Computed values

| crystal | space group | theory | ΔEf [eV atom⁻¹] |
|---|---|---|---|
| cubic La₃Cu₃As₄ | I4̄3d | r²SCAN+rVV10 | -1.04 |